Simulation summary

Sm3Ga2Sn3(100) [Cmcm, no. 63]
functional: r2SCAN meta-GGA
surface energy: 0.95 J/m2

CaNi3(CO3)4(31-42) [R32, no. 155]
functional: r2SCAN+U
surface energy: 0.85 J/m2

Sc3CuO [Cmcm], (130) surface
functional: r2SCAN meta-GGA
surface energy: 1.30 J/m2

OsSn(100) [P213, no. 198]
functional: r2SCAN meta-GGA
remark: may be polar
surface energy: 1.05 J/m2